DFT results

| Compound | Space group | Theory | Computed E_gap [eV] |
|---|---|---|---|
| Pb2RbCsI6 | Pmn21 | DSH | 3.75 |